Simulation summary

We ran r2SCAN on the (11-20) surface of La3P2S (space group P-3m1) (8.4 Å film) and found that its computed band gap is 0.00 eV.
When the (110) SrY4Se5 surface (space group C2/m, no. 12) (7.7 Å thick film) is calculated with HSE06, the computed band gap is 0.00 eV.